- reduced-density amorphous InGaZnO₄ (ρ = 5.53 g cm⁻³), O atom (bonded to 1 In and 2 Ga; 2.70 Å from the defect) at interstitial H (charge -1; as a hydroxyl; nearest metals Ga at 2.4 Å, In at 2.6 Å, In at 2.8 Å, Ga at 2.8 Å and In at 2.8 Å): HSE06 on r²SCAN geometries (remark: such values missed their lab check; a learned potential made the glass; the structure isn't a minimum in HSE06; metals trap two of the electrons, and in HSE06 such forms are almost never as stable as charge +1; includes a lasting rearrangement of the glass) quadrupole coupling C_Q of ¹⁷O 5.94 MHz